Simulation summary

- Sn3P4 [P-43m, No. 215]: LDA bulk modulus 49 GPa
- YSc3GaN5 [R3m]: PBEsol formation energy -1.59 eV per atom
- Ga2AuCuS4 [I-4, No. 82], in the CuAuAl2S4 lattice: HSE06 computed band gap 1.69 eV
- TiMgN2 [R-3m, No. 166], biaxially strained by +2% in the (0001) plane: HSE06 lattice constant a 3.058 Å, lattice constant c 14.80 Å, density 4.164 g/cm³, mean distance to the nearest neighbour 2.123 Å, shortest distance from Ti to its first shell of neighbours 2.090 Å, longest distance from Ti to its first shell of neighbours 2.090 Å
- ordered Ba0.125Sr0.875Ge2 [Pm, No. 6]: PET-OMat-S (machine-learned potential) volume 27.9 Å³ per atom
- Ba2Ag2SeTeF2 [P4mm], +3% biaxial strain in the (100) plane: TASK computed smallest direct gap 2.275 eV
- AuLiP2 [Cm, No. 8]: MACE-MPA-0 (machine-learned potential) bulk modulus 39 GPa
- NiRh3La2 [R-3m, No. 166]: HSE06 elastic constant C33 219.3 GPa, elastic constant C44 33.49 GPa, Poisson's ratio (Hill average) 0.363, longitudinal speed of sound in a polycrystal 4.392 km/s, transverse speed of sound in a polycrystal 2.035 km/s, elastic Debye temperature 261.1 K
- CaAlGeH [P3m1]: PBEsol bulk modulus 55 GPa
- L12 Au3Pt: EAM (force field) volume 16.4 Å³ per atom
- SnGe2O6 [P-31m, No. 162]: LDA (remark: without LO-TO splitting) highest zone-center phonon 729 cm⁻¹
- AlLa3O [Pm-3m, No. 221], applied [110]–[001] shear of +2.25%: PET-MAD-S 1.6 (machine-learned potential) lowest optical phonon at the zone centre (negative if imaginary) 70.34 cm⁻¹